Crystal  System  Theory  Remark  NQCC C_Q for ¹⁷O [MHz]
non-crystalline InGaZnO4 formed by cooling at 270 kelvin per picosecond  O atom (bonded to 3 Ga; 3.02 Å from the defect) at an O vacancy (charge 0; the missing O was bonded to 1 Ga and 2 Zn; nearest metals Ga at 1.5 Å, Zn at 1.7 Å, Zn at 1.9 Å, Ga at 2.7 Å and Ga at 2.7 Å)  LAK on r²SCAN geometries  such values missed their lab check; a learned potential made the glass; includes a lasting rearrangement of the glass  -3.41